DFT results

Formula & Space group & System & Functional & Result \\
\hline
Mn2Ni4Zn3 & C2/m & (110) surface, 9.9 Å film & r2SCAN & N(E) within ~0.2 eV of E$_F$ 0.513 states/eV per atom; electron spin polarization in an energy window around E$_F$ -22.03 %; maximum site-projected spin moment 4.063 μ_B \\
LaIr2Al2 & - & (100) film, about 8 Å thick (on the ordered crystal's own axes), with In for the outermost Al & PBEsol & N(E) within ~0.2 eV of E$_F$ 0.479 states/eV per atom \\
D022 NbAl3 & I4/mmm & (100) surface, 5.7 Å film & rev-vdW-DF2 & N(E) within ~0.2 eV of E$_F$ 0.698 states/eV per atom \\
Zr3O & P6322 & - & r2SCAN & N(E) within ~0.2 eV of E$_F$ 0.634 states/eV per atom \\